Calculations on orthorhombic Al5PAs3Sb in Imm2, #44 (ordering with Imm2 symmetry, 40% of pairs unlike) with PBEsol yield an energy relative to the Imm2 ordering with 20% unlike pairs of -1.039 meV/atom.